First-principles data

formula, space group, case, method, remark, result
aqueous process that converts HF + Zn(OH)(OGa(OH)2(H2O))(H2O)2 to Ga(OH)3(H2O) + ZnF(OH)(H2O)2, -, "un-ionized molecules at 1 M in pure water, without explicit solvation", ωB97M-V/SMD//B3LYP-D4, checked against only a few measurements; the continuum hydrates HF too weakly, "ΔG at 25 °C 10.8 kJ/mol; reaction energy (electronic, no ZPE or thermal corrections) 43.4 kJ/mol"
"silicon-doped ZrO2, antipolar orthorhombic phase (Pbca), dopant concentration 6.25% of cation sites", -, "film constrained in plane to the (001) net of the polar phase, biaxially strained by -3%, own lowest-energy orientation, alloy modeled by one Zr30Si2O64 SQS", GGA-PBEsol, not checked against measurements, pseudocubic short-axis length 4.887 angstrom; length of the middle pseudocubic axis 5.131 angstrom; longest pseudocubic axis 5.236 angstrom
gas-phase reaction Nb(N(CH3)2)5 → NbH(N(CH3)2)4 + CH3NCH2, -, -, r²SCAN-D4//PBE0-D3(BJ), not checked against measurements, enthalpy of reaction at 298 K 163.3 kJ/mol
a free-standing (001) film of 6 cation layers cut from anatase (I41/amd) TiO2, -, "2×2 cell, with 2 × (O added as a peroxide) on each face per 57 Å² cell", PBEsol on r²SCAN+rVV10 geometries, not checked against measurements; these methods wrongly put other TiO2 phases below rutile, energy relative to bulk rutile (P42/mnm) and isolated O2 at 0 K 242.6 meV per cation; energy of the parent bulk crystal relative to bulk rutile (P42/mnm) -63.4 meV per cation
(-122)-oriented twin boundary within monoclinic HfO2, -, -, r²SCAN, not checked against measurements, specific grain boundary energy 1.038 J m-2; grain boundary expansion (excess volume per unit area) -0.02 angstrom
pristine Mo(110), -, "Mo(CO)6 adsorbed on a full inhibitor layer of benzenethiol (bound by PhSH → C6H5* + S* + ½ H2; 2.0 per nm²), less one molecule per cell,, 10 Pa gas pressure, 1.54 nm² cell", transition-state theory on r²SCAN+rVV10, not checked against measurements; the adsorbed molecule has taken so much charge that it has all but reacted; with estimated vibrations, "log10(equilibrium coverage) of the molecularly adsorbed species at 250 °C, as a fraction of sites and with reactions neglected 0.0"
polar orthorhombic (Pca21) HfO2 with Sr on 3.12% of the cation sites and compensating vacancies on 1.56% of the O sites, -, "clamped to the polar phase's (111) plane at +1% biaxial strain, in its own lowest orientation, one quasi-random Hf31SrO63 cell", r²SCAN+rVV10, -, volume per cation 33.75 Å^3; mean in-plane stress (tensile positive) 3.6 GPa
"O-transfer step from adsorbed CHCO to the Ru(10-11) surface, CHCO* → CHC* + O*", -, -, harmonic transition-state theory on RPBE//rev-vdW-DF2, -, log10 kf(200 °C) in s⁻¹ 4.7; log10 kf(300 °C) in s⁻¹ 6.1; log10 kf(400 °C) in s⁻¹ 7.1; base-10 logarithm of the per-site reverse rate constant in s⁻¹ at 300 °C and unit coverages -2.4
bare Cu(111), -, "reaction BuNH2 → C4H10N* + H* (by N-H scission; BuNH2 = butylamine), 0.88 nm² cell, gas at 10 Pa", transition-state theory on optB88-vdW//r²SCAN+rVV10, r2SCAN+rVV10 missed its lab check on sticking probabilities, "log10 of the first-order rate constant for reaction of the adsorbed species, in s⁻¹, at 250 °C -0.9"
a-Al2O3 (7.2 OH/nm²), -, "MoO2Cl2 adsorbed on a full inhibitor layer of phenol (bound by phenol + OH* → C6H5O* + H2O; 3.6 per nm²), less one molecule per cell,, 10 Pa gas pressure, 1.11 nm² cell", transition-state theory on r²SCAN+rVV10, not checked against measurements; one patch of a glass that a learned potential made; the slab has a lower form; with estimated vibrations, "log10(equilibrium coverage) of the molecularly adsorbed species at 400 °C, as a fraction of sites and with reactions neglected -5.9"
"hydroxylated α-cristobalite SiO2(101) (single silanols, 4.9 OH/nm²)", -, "Hf atom (in Cl3H2HfO2Y; bonded to O and 3 Cl) of the adsorbed product of the step Y-O-H* + HfCl4 → Y-O-HfCl3* + HCl (earlier: YCp3 binds at O-H and loses Cp as CpH, then H2O replaces the grafted group's Cp with OH, releasing CpH (twice)), at a coverage of 0.61/nm²", r²SCAN ΔSCF on r²SCAN+rVV10 geometries, "its lab check passed, but had no case like this; one OH had gained or lost an atom beforehand, which the equation doesn't show; its calibration, in a metal, may not carry over; the product may have lower forms; less sure for a transition metal in a compound", "Hf 4f7/2 BE (vs. E_vac of the adsorbate-free surface, one-point calibration to experiment) 22.87 eV"
3C-SiC, F-43m, "Ge on C's site, charge +2, 2 unpaired electrons", GGA-PBEsol, "rough, as its electronic state depends on the k-points", on-site force constant of Ge along the softest direction 16.3 eV/Å²; Ge self-force constant in the principal direction of intermediate stiffness 16.3 eV/Å²; on-site force constant of Ge along the stiffest direction 23.4 eV/Å²
CCH2CH2CCCHCHC(ads) → CCH2CH2C(ads) + CCHCHC(ads) on Ir(111), -, -, harmonic transition-state theory on RPBE//rev-vdW-DF2, -, log10 kf(200 °C) in s⁻¹ -3.0; log10 kf(300 °C) in s⁻¹ -0.1; log10 kf(400 °C) in s⁻¹ 1.9; base-10 logarithm of the per-site reverse rate constant in s⁻¹ at 300 °C and unit coverages -2.6
bixbyite indium sesquioxide, -, "vacancy-tungsten pair (V(In)–W(In)), 0 charge state, at the In site coordinated by 6 O (2.18 Å) and the one coordinated by 6 O (2.13–2.23 Å)", r²SCAN, -, net Bader charge of one indium atom located 5.0 Å from the centre of the defect 1.94 e
CH3CH(C)NC(CH3)N(ads) → CH3C(N)N(ads) + CH3CHC(ads) on Co(0001), -, -, r²SCAN+rVV10//rev-vdW-DF2, not checked against measurements, energy of reaction with all species adsorbed separately -0.38 eV
amorphous InGaZnO4 of low density (5.53 g/cm³), -, "Ga atom (with a share of the trapped electrons; neighbours O at 1.88, 1.92 and 1.95 Å; nearest metal Zn at 2.44 Å; 4.25 Å from the defect) at an O vacancy holding one H (charge -1; as H on metal; the missing O was bonded to 2 In and 1 Zn; nearest metals In at 2.0 Å, In at 2.1 Å, Zn at 2.7 Å, Zn at 3.5 Å and In at 3.6 Å)", r²SCAN, "a learned potential made the glass; it may ionize in a larger cell; metals trap two of the electrons, and in HSE06 such forms are almost never as stable as charge +1", s-electron gain inside the atomic sphere vs. the same atom with no defect 0.13